DFT results

With PBEsol ΔSCF on r²SCAN+rVV10 geometries, we obtain for an F atom (bonded to Si of the surface; level with the adsorbate-free surface's top heavy atom) of reacted F2 (split into 2 × F (on Si)) on dried amorphous SiO2, with strained, exposed Si and 1.4 free OH per nm² (coverage 0.69 per nm²) (remark: not checked against measurements; one small patch, and a learned potential made the glass; the surface is metastable, as it has a lower form; other products may be lower) a F 1s CLS vs. F-bonded F in gas-phase F2 of -4.58 eV.

With LAK on r²SCAN geometries, we obtain for an O atom (bonded to 1 Ga and 3 Zn at 1.90 to 2.04 Å) in low-density a-InGaZnO4 (ρ = 5.24 g/cm³) (quenched structure 7, no defects) (remark: such values missed their lab check; a learned potential made the glass) a ¹⁷O quadrupolar coupling constant C_Q of -1.21 MHz.

Calculations on a C atom (bonded to O and 2 C) of intact adsorbed acetylacetone (enol) on bare, unpassivated (-111) surface of the monoclinic polymorph of HfO2 (θ = 0.76 nm⁻²) with r²SCAN on r²SCAN+rVV10 geometries (remark: at best metastable, as a reacted form is lower) yield a ground-state partial charge on C from Bader analysis of 0.59 e, a final-state partial charge on C from Bader analysis, including the charge of the core hole of -0.50 e and an adsorbate's uptake of Bader electrons in response to core ionisation (overstates the charge transfer) of 0.28.

Calculations on the Cl-transfer step from adsorbed AlCl3 to the Ru(0001) surface, AlCl3* → AlCl2* + Cl* with harmonic transition-state theory on RPBE//rev-vdW-DF2 (remark: it probably has a faster way to split; no saddle, as the path falls straight to the products) yield a lg(k_fwd/s⁻¹) at 200 °C of 12.4, a lg(k_fwd/s⁻¹) at 300 °C of 12.4, a lg(k_fwd/s⁻¹) at 400 °C of 12.4, a log10(k_rev/s⁻¹) at 300 °C, per site at unit coverages of 9.9 and a log10 of the reactive sticking coefficient at 300 °C of 0.0.

With r²SCAN on r²SCAN+rVV10 geometries, we obtain for a surface Si atom (bonded to 3 Si, and to C of the adsorbate; 0.2 Å below the adsorbate-free surface's top heavy atom; one of 2 alike) beside reacted InMe3 (split into CH3In (on Si) and 2 × CH3 (on Si)) on bare Si(100), with buckled dimers (p(2×2)) (coverage 0.85 per nm²) (remark: other products may be lower) a ground-state partial charge on Si from Bader analysis of 0.74 e, a final-state partial charge on Si from Bader analysis, including the charge of the core hole of -0.65 e and a spread of initial-state Si 2p3/2 binding-energy shifts over like sites (maximum minus minimum) of 0.18 eV.

Calculations on an oxygen interstitial defect in 4H-silicon carbide (4H polytype, neutral, 1e20 defects/cm³, 300 K, relaxation-time approximation) with r²SCAN + T-matrix and Boltzmann transport (remark: this method missed its lab check; rough, as an atom is too loosely held to be harmonic; its structure depends on the supercell's size) yield a phonon frequency at 50% cumulative lattice thermal conductivity of 4.1 THz and a phonon mean free path (MFP) at which cumulative κ reaches 50% of the total of 860 nm.

With r²SCAN + T-matrix and Boltzmann transport, we obtain for P on N's site in wurtzite AlN [P63mc] (neutral, averaged over directions) (remark: this method missed its lab check) a defect concentration giving ΔκL/κL,0 = −10% at 300 K of 7.3e+18 cm^-3 and a defect concentration giving ΔκL/κL,0 = −50% at 300 K of 1.3e+20 cm^-3.

With rev-vdW-DF2, we obtain for scission of surface-bound COH into surface-bound OH and a carbon adatom on the Si termination of NiSi2(111) (remark: this method missed its lab check) an activation barrier relative to the adsorbed reactant of 0.65 eV.

With ωB97M-V with measured sublimation enthalpies, we obtain for the process RhH(PF3)4(gas) + 1/4 CH3CH2OH(gas) → Rh(solid) + 4 PF3(gas) + 1/2 CH4(gas) + 1/4 H2O(gas) (remark: this method missed its lab check) an enthalpy change of the reaction at 298 K of 1.07 eV.

With rev-vdW-DF2, we obtain for an ordered monolayer of the phosphonic acid C11H23O3P (R-PO(OH)2 → RPO3H* + ½ H2, R = undec-10-enyl) on bare Mo(110) substrate (remark: this kind of calculation missed its lab check) a surface density that minimises the energy per adsorbed molecule (3.58, 4.09 and 4.77 compared) of 4.77 molecules/nm².

Calculations on the reaction Zn(NH2)* + F* + NH3(g) → Zn(NH2)2* + HF(g) at a top Zn atom (originally bonded to 4 F and 1 O) on fluorinated wz-ZnO(10-10), 11.9 F nm⁻² (periodic surface cell, 1.34 nm² in area) with HSE06-D3(BJ)//r²SCAN+rVV10 (remark: not checked against measurements; the surface is metastable, as it has a lower form) yield a ΔE_uptake of the ligand of 0.26 eV.

With transition-state theory on optB88-vdW//r²SCAN+rVV10, we obtain for tricarbonyl(trimethylenemethane)ruthenium adsorbed on a full inhibitor layer of acetylacetone (enol) (bound by Hacac + OH* → C5H7O2* + H2O; 3.6 per nm²), less one molecule per cell, on amorphous Al2O3 surface with an OH density of 7.2 nm⁻² (1.11 nm² of surface per supercell) (remark: not checked against measurements; one patch of a glass that a learned potential made; the slab has a lower form; with estimated vibrations) a log10 of the first-order rate constant for molecular desorption in s⁻¹ at 150 °C of 11.7 and a log10 of the first-order rate constant for molecular desorption in s⁻¹ at 250 °C of 12.8.